Computed values

At the level of a mean-field microkinetic model on RPBE//rev-vdW-DF2 (worse than guessing on published processes), a three-step thermal ALD cycle Ru(chd)(CO)3 → O3 → H2 depositing Ru on Ru(10-15) (doses: 10 Pa for 2 s then 100 Pa for 10 s then 100 Pa for 10 s, with 5 s purges, chd: 1,3-cyclohexadiene) (remark: this model missed its lab check; every site acts as a step edge in the model; the precursor already loosens a ligand as it lands; the model has no sink for the precursor's carbon, so any that stays limits growth; saturation is unsure, as dense layers rebuild the surface; etching; that may be false, as this functional puts deposition too far uphill; the outcome rests on a by-product's vapour pressure, which is very unsure; etching may be this functional's error) shows a net Ru growth per cycle (400 °C) of -20000 atoms/nm².